Simulation summary

Compound	Symmetry	Functional	Result
BeGaAlSe4	I-4	r2SCAN meta-GGA	principal EFG component Vzz at the Se site -21.0 ×10²¹ V/m²; ηQ(Se) 0.61
CrMnRh6	#187	r2SCAN meta-GGA	principal EFG component Vzz at the Cr site -0.31 ×10²¹ V/m²; ηQ(Cr) 0.98; absolute value of the nuclear quadrupole coupling constant of chromium 1.14 MHz; highest pure quadrupole resonance frequency of chromium 0.654 MHz; principal EFG component Vzz at the Mn site -0.45 ×10²¹ V/m²; ηQ(Mn) 0.83
KGe2Cl5	I4/mcm	r2SCAN+rVV10	principal EFG component Vzz at the K site 0.092 ×10²¹ V/m²; ηQ(K) 0.00; absolute value of the nuclear quadrupole coupling constant of potassium 0.134 MHz; highest pure quadrupole resonance frequency of potassium 0.067 MHz; principal EFG component Vzz at the Ge site 14.5 ×10²¹ V/m²; ηQ(Ge) 0.53
Ca2Ni4RuGe3	#115	r2SCAN meta-GGA	principal EFG component Vzz at the Ca site -0.73 ×10²¹ V/m²; ηQ(Ca) 0.26; absolute value of the nuclear quadrupole coupling constant of calcium 0.723 MHz; highest pure quadrupole resonance frequency of calcium 0.154 MHz; principal EFG component Vzz at the Ru site -2.10 ×10²¹ V/m²; ηQ(Ru) 0.00
Pd5P	#12	r2SCAN meta-GGA	principal EFG component Vzz at the P site -1.78 ×10²¹ V/m²; ηQ(P) 0.60
GdRh2B2C	I4/mmm	r2SCAN meta-GGA	principal EFG component Vzz at the Gd site 1.04 ×10²¹ V/m²; ηQ(Gd) 0.00; absolute value of the nuclear quadrupole coupling constant of gadolinium 31.8 MHz; highest pure quadrupole resonance frequency of gadolinium 15.9 MHz; principal EFG component Vzz at the Rh site 12.8 ×10²¹ V/m²; ηQ(Rh) 0.00
Bi11O16(PO4)	#1	r2SCAN meta-GGA	principal EFG component Vzz at the P site 3.03 ×10²¹ V/m²; ηQ(P) 0.67
chalcopyrite lithium indium diselenide	-	r2SCAN+rVV10	principal EFG component Vzz at the Li site 0.023 ×10²¹ V/m²; ηQ(Li) 0.00; absolute value of the nuclear quadrupole coupling constant of lithium 0.022 MHz; highest pure quadrupole resonance frequency of lithium 0.011 MHz; principal EFG component Vzz at the In site 0.148 ×10²¹ V/m²; ηQ(In) 0.00